First-principles data

[HSEsol] Tl₂Hg₄AlCl₉ in P1, #1: calculated minimum direct band gap = 4.24 eV, calculated fundamental gap including spin–orbit effects = 3.92 eV, density = 5.17 g/cm3, formation energy with respect to competing phases = 33 meV per atom
[r2SCAN+rVV10] Tm₂Te₃ (thulium(III) telluride) in Fddd, #70: shear modulus = 26 GPa, E-modulus = 64 GPa
[r²SCAN] orthorhombic zinc germanium nitride: density = 6.05 g/cm3, formation energy with respect to competing phases = -231 meV per atom, cohesion energy = 4.04 eV/atom
[r2SCAN+rVV10] Na₂SnGeI₃Br₃ in R3, #146, (0001)-oriented surface, another termination: γ_surf = 0.17 J/m^2
[r2SCAN+rVV10] Sc₃S₄ in C2/m, #12: volume per atom = 20.3 Å^3/atom
[r²SCAN] VPd₂ in Immm, #71: magnetic moment per atom = 0.00 Bohr magnetons per atom
[r2SCAN+rVV10] ZnB₄N₄ in P3̄m1, #164: volume per atom = 9.8 Å^3/atom
[r2SCAN+rVV10] YRu₃Si₂ in Cccm, #66: bulk modulus = 196 GPa
[r2SCAN+DMFT at 600 K with no U on the anions] RaNbO₃ in Pm3̄m, #221, double counting: following, kelvin: 600, wavelength: 633: band gap in the paramagnetic state (DMFT optics) = 0.0 eV, reflectivity at 633 nm (DMFT) = 27 %, optical absorption coefficient α at λ = 633 nm (DMFT) = 11.6 per μm, DMFT optical spectral weight below 0.5 eV relative to band theory = 84 %, solar absorptance αs of the smooth metallic surface (DMFT) = 47 %, DMFT luminous transmittance of a 10 nm thick metallic film = 95 %
[G0W0 with spin-orbit coupling] Sr3Hf2O7 in Cmc21: calculated electronic band gap = 6.49 eV
[phonons alone in r2SCAN, at 300 K] DyRhGa₅ in P4/mmm, #123: electron mean free path at room temperature = 10.5 nm
[HSE] K₃As₄OBr₂Cl₄F₇ in P1, #1: formation energy from the elements = -1.78 eV/atom
[Boltzmann equation in the hybrid HSE06] Mg₄CuAg₃Sb₄ in I4̄2m, #121: HSE06 coherence fraction κC/(κP + κC) at room temperature = 9.00 %, mean phonon Γ/ω (HSE06, 300 K) = 3.1 %
[r2SCAN+U] Nb6V3O11 in C2: bulk modulus = 173 GPa
[r²SCAN] Mn3Al22C14 in P2/c (remark: the magnetic order is undecided): magnetic moment per atom = 0.23 Bohr magnetons per atom
[Boltzmann equation in PET-MAD, on a structure that the potential relaxed and DFT didn't] GaAs (gallium arsenide) in F4̄3m, #216, temperature: 300: fractional contribution of the wave-like channel to κph at room temperature from the BTE using a machine-learning potential (MLP) = 0.55 %, fractional four-phonon scattering rate Γ4/Γ_tot of heat-carrying phonons at room temperature from the Boltzmann transport equation (BTE) using an ML interatomic potential = 12.2 %, thermal-conductivity-weighted median phonon mean free path at room temperature from the BTE with a machine-learning interatomic potential = 142.8 nm, lattice thermal conductivity κa at room temperature (Boltzmann transport, ML potential) = 36.52 W/(m·K), κ_lat along the b axis at room temperature from the phonon Boltzmann equation with a machine-learned potential = 36.52 W/(m·K), κph ∥ c (300 K, BTE, ML potential) = 36.52 W/(m·K); vs observed: thermal conductivity = 46 W/(m K) (typical value), thermal conductivity = 0.46 W/(cm K) (high resistivity)
[rev-vdW-DF2] YI₂ in I4/mmm, #139: magnetic moment per atom = 0.00 Bohr magnetons per atom
[r²SCAN] Be3V2O8 in P-4: formation energy from the elements = -2.59 eV/atom
[r²SCAN] Y₈Pt₈O₂₇ in Pmm2, #25, (010)-oriented surface (remark: may be polar): γ_surf = 1.67 J/m^2
[r2SCAN+rVV10] HfOS in P213: volume per atom = 15.1 Å^3/atom
[r2SCAN+rVV10] ZrOsTe in F4̄3m, #216: formation energy from the elements = -0.54 eV/atom
[r²SCAN] ScHfN₂ in Pmmn, #59: room-temperature resistivity = 12.2 μΩ cm
[r²SCAN] Hf3InP2 in P63/mmc: magnetic moment per atom = 0.00 Bohr magnetons per atom
[r²SCAN] CaIrSi in P4/nmm, #129, (001)-oriented surface: WF = 2.47 eV
[r2SCAN, from the Fermi surface] TiCuAu3 in Cm: mean plasma energy ħω_p = 2.73 eV
[r2SCAN+rVV10] WSeS (tungsten sulfoselenide) in Pm, #6: vdW-corrected r2SCAN phonon thermal conductivity κph in the direction of best heat conduction at room temperature = 81.2 W/(m·K)
[r²SCAN] BaCdPF in P4/nmm, #129: formation energy from the elements = -2.05 eV/atom
[r2SCAN+rVV10] In₂AlAsSe₃ in P222₁, #17: shear modulus = 20 GPa, E-modulus = 52 GPa
[GGA-PBEsol] Y₆Al₂N in Fm3̄m, #225: logarithmic average phonon frequency ω_log = 18.5 meV, λL (clean limit) = 91 nm, intrinsic coherence length ξ0 = 991 nm, λ × mean-squared phonon energy = 273 meV²
[r²SCAN] CuSi₂N₃ in Cmc2₁, #36: formation energy from the elements = -0.86 eV/atom
[r²SCAN] PtTiO4 in Cmmm: bulk modulus = 255 GPa
[r²SCAN] thiospinel manganese thiochromite, (111)-oriented surface: γ_surf = 1.01 J/m^2